When Ga2Al2PSb2As (Pmm2, orthorhombic) is calculated with HSEsol, the energy of mixing from Ga2Al2PAs3 and Ga2Al2PSb3 in the Pmm2 structure is 28.42 meV/atom.